DFT results

## 3C-SiC, tantalum-for-silicon substitution, charge state +1, free-carrier scattering neglected, defect concentration 1 × 10²⁰ cm⁻³
r2SCAN + T-matrix and Boltzmann transport results
remark: this method missed its lab check on dopants that give free carriers; the defect's scattering is probably a little low
lattice thermal conductivity at 200 K: 201 W/(m K)
lattice thermal conductivity at 400 K: 141 W/(m K)
lattice thermal conductivity at 600 K: 107 W/(m K)